Calculated properties

According to GGA-PBEsol, ordered In₀.₂₅Al₀.₇₅N (R3m) has a computed bandgap of 1.28 eV.